DFT (r2SCAN) run on Sr6NiAu2 in R-3 finished: plasma frequency = 2.16 eV, rms Fermi velocity = 3.52 ×10⁵ m/s, resistivity times mean free path = 39.0 ×10⁻¹⁶ Ω m², lowest plasma frequency = 2.10 eV, highest plasma frequency = 2.27 eV, resistivity times mean free path along best axis = 35.9 ×10⁻¹⁶ Ω m²
DFT (r2SCAN) run on MnPd4Au in C2/m finished: plasma frequency = 4.96 eV, rms Fermi velocity = 5.76 ×10⁵ m/s, resistivity times mean free path = 13.1 ×10⁻¹⁶ Ω m², lowest plasma frequency = 4.85 eV, highest plasma frequency = 5.18 eV, resistivity times mean free path along best axis = 12.0 ×10⁻¹⁶ Ω m²
DFT (r2SCAN) run on La₂Am in R-3m finished: plasma frequency = 2.92 eV, rms Fermi velocity = 3.69 ×10⁵ m/s, resistivity times mean free path = 22.9 ×10⁻¹⁶ Ω m², lowest plasma frequency = 2.90 eV, highest plasma frequency = 2.96 eV, resistivity times mean free path along best axis = 22.5 ×10⁻¹⁶ Ω m²
DFT (r2SCAN) run on Pd₄AuSb in C2/m finished: plasma frequency = 4.95 eV, rms Fermi velocity = 5.86 ×10⁵ m/s, resistivity times mean free path = 12.8 ×10⁻¹⁶ Ω m², lowest plasma frequency = 4.46 eV, highest plasma frequency = 5.28 eV, resistivity times mean free path along best axis = 11.1 ×10⁻¹⁶ Ω m²
DFT (r2SCAN) run on ScMgAgGa in F-43m finished: plasma frequency = 5.31 eV, rms Fermi velocity = 7.85 ×10⁵ m/s, resistivity times mean free path = 13.8 ×10⁻¹⁶ Ω m²
DFT (r2SCAN) run on FePtCu in P2₁/m finished: plasma frequency = 5.48 eV, rms Fermi velocity = 5.61 ×10⁵ m/s, resistivity times mean free path = 11.6 ×10⁻¹⁶ Ω m², lowest plasma frequency = 5.37 eV, highest plasma frequency = 5.69 eV, resistivity times mean free path along best axis = 10.9 ×10⁻¹⁶ Ω m²
DFT (r2SCAN) run on YSc₃Ni₈ in P3m1 finished: plasma frequency = 2.35 eV, rms Fermi velocity = 2.03 ×10⁵ m/s, resistivity times mean free path = 21.7 ×10⁻¹⁶ Ω m², lowest plasma frequency = 2.02 eV, highest plasma frequency = 2.91 eV, resistivity times mean free path along best axis = 14.9 ×10⁻¹⁶ Ω m²
DFT (r2SCAN) run on ScMn6As4 in P-6m2 finished: plasma frequency = 2.08 eV, rms Fermi velocity = 2.36 ×10⁵ m/s, resistivity times mean free path = 29.2 ×10⁻¹⁶ Ω m², lowest plasma frequency = 1.77 eV, highest plasma frequency = 2.59 eV, resistivity times mean free path along best axis = 19.6 ×10⁻¹⁶ Ω m²
DFT (r2SCAN) run on LaAg₃Ga₂ in C2/m finished: plasma frequency = 3.90 eV, rms Fermi velocity = 4.70 ×10⁵ m/s, resistivity times mean free path = 16.3 ×10⁻¹⁶ Ω m², lowest plasma frequency = 3.26 eV, highest plasma frequency = 4.58 eV, resistivity times mean free path along best axis = 11.7 ×10⁻¹⁶ Ω m²
DFT (r2SCAN) run on Au₉Sn in C2/m finished: plasma frequency = 6.69 eV, rms Fermi velocity = 10.3 ×10⁵ m/s, resistivity times mean free path = 11.8 ×10⁻¹⁶ Ω m², lowest plasma frequency = 6.21 eV, highest plasma frequency = 7.09 eV, resistivity times mean free path along best axis = 10.6 ×10⁻¹⁶ Ω m²
DFT (r2SCAN) run on ZrRh₄Zn₂Sn in P4/mmm finished: plasma frequency = 3.28 eV, rms Fermi velocity = 5.69 ×10⁵ m/s, resistivity times mean free path = 28.0 ×10⁻¹⁶ Ω m², lowest plasma frequency = 3.11 eV, highest plasma frequency = 3.59 eV, resistivity times mean free path along best axis = 19.6 ×10⁻¹⁶ Ω m²
DFT (r2SCAN) run on Mg₃Cu₂ in P4/mbm finished: plasma frequency = 6.01 eV, rms Fermi velocity = 9.34 ×10⁵ m/s, resistivity times mean free path = 13.8 ×10⁻¹⁶ Ω m², lowest plasma frequency = 5.94 eV, highest plasma frequency = 6.14 eV, resistivity times mean free path along best axis = 12.5 ×10⁻¹⁶ Ω m²